Calculated properties

| crystal | space group | theory | result |
|---|---|---|---|
| Ti₆VTe₂ | P-62m, No. 189 | r2SCAN | ⟨q_Bader⟩(Ti) 0.84 e; ⟨q_Bader⟩(V) -1.66 e; ⟨q_Bader⟩(Te) -1.69 e |
| Cs₂WS₄ (cesium tetrathiotungstate) | P2₁/m, No. 11 | r2SCAN+rVV10 | ⟨q_Bader⟩(Cs) 0.83 e; ⟨q_Bader⟩(W) 1.82 e; ⟨q_Bader⟩(S) -0.87 e |
| Sr₂PtCuP₂ | P-6m2, No. 187 | r2SCAN | ⟨q_Bader⟩(Sr) 1.43 e; ⟨q_Bader⟩(Pt) -0.88 e; ⟨q_Bader⟩(Cu) -0.06 e; ⟨q_Bader⟩(P) -0.96 e |
| RbGeH₃ (germylrubidium) | P2₁/m, No. 11 | r2SCAN | ⟨q_Bader⟩(Rb) 0.83 e; ⟨q_Bader⟩(Ge) 0.54 e; ⟨q_Bader⟩(H) -0.46 e |